Simulation summary

NiCuTe (F-43m), (110) surface, 8.2 Å film / DFT-PBEsol / vacuum work function: 4.73 eV
ScTi3In3 (P63/m), (10-11) surface, 7.8 Å film / DFT-HSE06 / calculated band-gap energy: 0.00 eV